Simulation summary

compound; case; method; remark; lg(r_net / s⁻¹) per site, competing pathways excluded, T = 150 °C; lg(r_net / s⁻¹) per site, competing pathways excluded, T = 250 °C; lg(r_net / s⁻¹) per site, competing pathways excluded, T = 350 °C
methylated amorphous SiO2 (a model of SiOCH), with 2.8 Si-CH3 and 1.4 OH per nm²; "reaction [C4H9O3P]H* + Ru(EtCp)2 → [C4H9O3P]Ru(EtCp)* + EtCpH (Ru(EtCp)2 = bis(ethylcyclopentadienyl)ruthenium) at a full inhibitor layer of butylphosphonic acid (bound by BuPO3H2 + OH* → PC4H10O3* + H2O; 0.7 per nm²), 1.45 nm² cell, gas at 10 Pa"; transition-state theory on optB88-vdW//r2SCAN+rVV10; "not checked against measurements; one patch of a glass that a learned potential made; the slab may have a lower form; with estimated vibrations"; -10.1; -8.1; -6.9